Calculated properties

Formula  Symmetry  Theory  Magnetization M [μB per atom]
tetragonal As10K6Ni3Ta3Zn4  P-4m2, tetragonal  r2SCAN+rVV10  0.00